First-principles data

crystal, symmetry, system, functional, E_vac − E_VBM (HSE06) [eV], "EA (HSE06, most stable surface) [eV]"
Bi2O(SeO3)(SeO4), "C2/c, No. 15", (001) face, "HSE06, as a correction to r2SCAN+rVV10", 9.46, 5.39